Simulation summary

r²SCAN gives the (110) surface of ScPtAs in F-43m an E_surf of 1.43 J/m^2.

r²SCAN gives AuAl (31-2) in C2/m, No. 12 an E_surf of 1.01 J/m^2.

r2SCAN+rVV10 predicts that ordered Cd0.75Zn0.25O (001) in Pmn2_1, No. 31 has an E_surf of 0.97 J/m^2.

r²SCAN gives ZnMoN2 (0001) in P6_3/mmc, No. 194 (remark: may be polar) an E_surf of 2.28 J/m^2.

r²SCAN predicts that rhombohedral boron nitride (11-20) has an E_surf of 3.76 J/m^2.

r²SCAN predicts that Mg7Si6PoF42 (12-32) in R-3, No. 148 has an E_surf of 0.70 J/m^2.

r²SCAN predicts that the (105) surface of TlBa4InTa2O12 in I41/a has an E_surf of 1.29 J/m^2.

r²SCAN predicts that ordered CoGa0.25Al0.75 (321) in Im-3m, No. 229 has an E_surf of 2.45 J/m^2.

r²SCAN gives BaMnO2 (10-12) in P3_121, No. 152 an E_surf of 0.98 J/m^2.

r²SCAN gives Hf2Zr3N6 (0001) in P-3m1, No. 164 an E_surf of 0.68 J/m^2.

r²SCAN predicts that ScRu2Ga (221) in P4/mmm, No. 123 has an E_surf of 2.08 J/m^2.

r²SCAN predicts that the (112) surface of TiSi in I41/amd has an E_surf of 1.55 J/m^2.